[r²SCAN] Pca2₁ Hf₀.₂₅Zr₀.₇₅O₂ with 6.25% Ce on the cation sites, 0 GPa, Zr₂₃Hf₇Ce₂O₆₄ quasirandom supercell, single configuration, single domain, 1-axis on the long axis, 3-axis on the polarization vector as defined from cubic fluorite (remark: not checked against measurements): piezoelectric constant d33 = -2.1 pm/V, piezoelectric constant d31 = -3.7 pm/V, piezoelectric constant d32 = -2.7 pm/V, piezoelectric constant d15 = -3.3 pm/V, piezoelectric constant d24 = 8.2 pm/V, piezoelectric constant d33,f of a clamped film (along c) = -4.05 pm/V
[ωB97M-V/C-PCM//B3LYP-D4] aqueous reaction of H₃PO₄ with Hf(OH)₃-NHHf(OH)₃ (a model cluster for the oxidised surface of hafnium nitride) that breaks the Hf–N bond, 3 additional explicit H₂O, etchant at 1 mol L⁻¹, path starting with binding of the new group at the metal center (remark: this method missed its lab check; rough, as its top isn't a saddle; the metal has fewer neighbors than in many solids, so may react far more easily than its film; the metal may hold too few waters; ωB97M-V's barriers on metals are below measured ones; forms with a further bridge, which can be much lower, were left out): Gibbs energy barrier at 25 °C (largest rise from the reactants or any minimum reached first) = 71.9 kJ/mol, log10 of the Eyring rate per bond in s⁻¹ (25 °C, 1 mol/L of etchant) = 0.2